Simulation summary

HSE03 predicts that the orthorhombic MnCo₃B₂ (110) surface (Fmm2) (5.4 Å film) has a net moment of 1.46 μB/atom. GGA-PBEsol gives the monoclinic TiMnO₄ (001) surface (P2/c) (9.7 Å film) (remark: not the ground state) a net moment of 0.50 μB/atom. r²SCAN predicts that a (100) film of Hf2Co2In (about 7 Å thick (on the ordered crystal's own axes), with Mn for the outermost Co) has a net moment of 0.78 μB/atom. r²SCAN predicts that a (0001)-oriented film of NbCo₃ (about 14 Å thick, with Cu for the outermost Co) has a net moment of 0.21 μB/atom.